Simulation summary

chlorine substituting for oxygen in amorphous InGaZnO4 generated with a cooling rate of 3 K/ps, at an O site originally bonded to Ga at 1.89 Å, Ga at 1.89 Å, Ga at 1.92 Å by HSE06 (relaxed in HSE06) (remark: a learned potential made the glass; not checked against measurements; one site in one model; includes a lasting rearrangement of the glass) => Fermi level, counted upwards from the conduction band minimum, at which the ion takes two electrons and parts into a neutral O vacancy and a distant ion (charge +1) 0.84 eV
O-site Cl in amorphous In-Ga mixed oxide ([In]:[Ga] = 1:2), at an O site originally bonded to Ga at 1.94 Å, Ga at 1.97 Å, In at 2.19 Å by DD-PBE0 (remark: a learned potential made the glass; not checked against measurements; one site in one model) => Fermi level, counted upwards from the conduction band minimum, at which the ion takes two electrons and parts into a neutral O vacancy and a distant ion (charge +1) 0.44 eV
one F atom replacing one O atom in amorphous In-Ga-Zn oxide (In:Ga:Zn atomic ratio 1:3:2), at an O site originally bonded to Ga at 1.82 Å, Ga at 1.88 Å, Zn at 1.94 Å by DFT (r2SCAN) (remark: a learned potential made the glass; not checked against measurements; one site in one model) => Fermi level, counted upwards from the conduction band minimum, at which the ion takes two electrons and parts into a neutral O vacancy and a distant ion (charge +1) 0.37 eV
O-site F in amorphous In-Zn mixed oxide ([In]:[Zn] = 2:1), at an O site originally bonded to In at 2.09 Å, In at 2.09 Å, In at 2.12 Å by HSE06 (relaxed in HSE06) (remark: a learned potential made the glass; not checked against measurements; one site in one model) => Fermi level, counted upwards from the conduction band minimum, at which the ion takes two electrons and parts into a neutral O vacancy and a distant ion (charge +1) 0.91 eV
Cl on O's site in amorphous In-Ga-Zn oxide (In:Ga:Zn = 4:1:1), at an O site originally bonded to Zn at 1.96 Å, In at 2.09 Å, In at 2.14 Å, In at 2.20 Å by DD-PBE0 (remark: a learned potential made the glass; not checked against measurements; one site in one model; includes a lasting rearrangement of the glass) => Fermi level, counted upwards from the conduction band minimum, at which the ion takes two electrons and parts into a neutral O vacancy and a distant ion (charge +1) 0.47 eV
chlorine incorporated in place of oxygen in the amorphous In2O3 network, at an O site originally bonded to In at 2.06 Å, In at 2.13 Å, In at 2.21 Å, In at 2.44 Å by DD-PBE0 (remark: a learned potential made the glass; not checked against measurements; one site in one model) => Fermi level, counted upwards from the conduction band minimum, at which the ion takes two electrons and parts into a neutral O vacancy and a distant ion (charge +1) 0.51 eV
one F atom replacing one O atom in amorphous In-Ga-Zn oxide (In:Ga:Zn atomic ratio 2:3:1), at an O site originally bonded to Ga at 1.86 Å, Ga at 2.06 Å, In at 2.20 Å, In at 2.23 Å by hybrid DFT (HSE06) (remark: a learned potential made the glass; not checked against measurements; one site in one model) => Fermi level, counted upwards from the conduction band minimum, at which the ion takes two electrons and parts into a neutral O vacancy and a distant ion (charge +1) 0.30 eV
Cl on O's site in amorphous In-Ga-Zn oxide (In:Ga:Zn = 1:1:2), at an O site originally bonded to Zn at 1.93 Å, Zn at 2.01 Å, In at 2.08 Å, Zn at 2.11 Å by HISS (remark: a learned potential made the glass; not checked against measurements; one site in one model; includes a lasting rearrangement of the glass) => Fermi level, counted upwards from the conduction band minimum, at which the ion takes two electrons and parts into a neutral O vacancy and a distant ion (charge +1) 0.07 eV
O-site F in amorphous In-Zn mixed oxide ([In]:[Zn] = 1:2), at an O site originally bonded to Zn at 1.88 Å, In at 2.03 Å, In at 2.05 Å by HISS (remark: a learned potential made the glass; not checked against measurements; one site in one model) => Fermi level, counted upwards from the conduction band minimum, at which the ion takes two electrons and parts into a neutral O vacancy and a distant ion (charge +1) 0.14 eV
O-site Cl in amorphous Ga-Zn mixed oxide ([Ga]:[Zn] = 1:5), at an O site originally bonded to Zn at 1.90 Å, Zn at 1.95 Å, Zn at 1.99 Å, Zn at 2.06 Å by hybrid DFT (HSE06) (remark: a learned potential made the glass; not checked against measurements; one site in one model) => Fermi level, counted upwards from the conduction band minimum, at which the ion takes two electrons and parts into a neutral O vacancy and a distant ion (charge +1) 0.34 eV
O-site F in amorphous In-Ga mixed oxide ([In]:[Ga] = 1:1), at an O site originally bonded to Ga at 1.84 Å, Ga at 1.85 Å, In at 2.18 Å by hybrid DFT (HSE06) (remark: a learned potential made the glass; not checked against measurements; one site in one model) => Fermi level, counted upwards from the conduction band minimum, at which the ion takes two electrons and parts into a neutral O vacancy and a distant ion (charge +1) 0.44 eV
F on O's site in amorphous In-Ga oxide (In:Ga = 2:1), at an O site originally bonded to Ga at 1.81 Å, In at 2.14 Å, In at 2.28 Å by HSE06 (relaxed in HSE06) (remark: a learned potential made the glass; not checked against measurements; one site in one model) => Fermi level, counted upwards from the conduction band minimum, at which the ion takes two electrons and parts into a neutral O vacancy and a distant ion (charge +1) 0.93 eV
one F atom replacing one O atom in amorphous In-Ga-Zn oxide (In:Ga:Zn atomic ratio 1:3:6), at an O site originally bonded to Zn at 1.97 Å, Zn at 1.97 Å, Zn at 1.98 Å, Zn at 2.07 Å by DFT (r2SCAN) (remark: a learned potential made the glass; not checked against measurements; one site in one model) => Fermi level, counted upwards from the conduction band minimum, at which the ion takes two electrons and parts into a neutral O vacancy and a distant ion (charge +1) 0.69 eV